PBE run on Ge3C (P-6m2) finished: density = 5.292 g/cm³, mean NN distance = 2.132 Å, cell length a = 3.649 Å, unit-cell parameter c = 12.51 Å, mean distance between the carbon site and the 4 closest atoms = 2.057 Å
LDA run on TiVO4 (Pmn21), +4.5% shear strain between [001] and [100] finished: largest atomic spin magnetic moment = 0.813 μB
PBEsol run on Ba₂NiWSe₆ (Fm3̄m) finished: density = 6.890 g/cm³, mean NN distance = 2.642 Å, cell length a = 9.849 Å, mean distance between the selenium site and the 2 closest atoms = 2.462 Å
PBE+D3(BJ) run on ZnSnO₂ (Imma) finished: theoretical smallest direct gap = 1.650 eV
PBE0@PBE run on Mo4SSe5Te2 (P3m1), +1.6% biaxial strain in the (0001) plane finished: theoretical energy band gap = 1.35 eV
PBE run on Sc₄Fe₂InAl (Pmmm) finished: cell length a = 3.217 Å, unit cell dimension b = 6.434 Å, unit-cell parameter c = 7.002 Å, density = 4.965 g/cm³, mean NN distance = 2.787 Å, d_min(Fe–first shell) = 2.696 Å
PBE run on Pd₂IrNiGe₂ (P6̄m2) (remark: doubtful: it includes the strain energy of another functional's geometry) finished: E_f = -0.26 eV/atom
PBE run on ZrRu₃B₂ (P6/mmm) finished: DOS within ~0.2 eV of EF = 0.835 states/eV per atom
HSE06 run on SrBeO₂ (Cmcm) finished: theoretical energy band gap = 5.22 eV
WC run on rock-salt CrN (Fm3̄m) (remark: not the ground state) finished: magnetization M = 0.94 Bohr magnetons per atom
LDA run on Sb₃B₅N₈ (P3m1) finished: DOS within ~0.4 eV of EF = 0.073 states/eV per atom
GFN1-xTB (tight binding) run on c-BN finished: polycrystalline Poisson's ratio ν (Hill average) = 0.147, Vickers hardness HV from an empirical formula = 54.27 GPa, polycrystalline longitudinal elastic wave velocity vl = 15.76 km s⁻¹, vt (polycrystal) = 10.13 km s⁻¹, Debye temperature from elastic constants = 1835 K [experiment: Poisson's ratio = 0.15 (cubic), Vickers hardness = 45 GPa (cubic, 298 K), longitudinal speed of sound = 16000 m/s, or 16 km/s (zinc blende, orientational average, inelastic X-ray scattering), transverse speed of sound = 10780 m/s (zincblende, orientational average, from measured elastic moduli), Debye temperature = 1700 K (zincblende, derived from infrared spectrum, infrared spectroscopy)]
PBEsol run on Mg₂ZrO₄ (Imma) finished: theoretical smallest direct gap = 3.927 eV
r2SCAN run on ScTiInC (P6̄m2) finished: DOS within ~0.2 eV of EF = 0.547 states/eV per atom
PBEsol run on SrCeO₃ (P3m1), (0001) in-plane biaxial strain of -3%, no out-of-plane cell relaxation finished: theoretical smallest direct gap = 2.128 eV
MACE-MPA-0 (machine-learned potential) run on Sr₂ZrSnS₆ (P3̄m1) finished: lowest ω_opt(Γ) (< 0 if imaginary) = -111.1 cm-1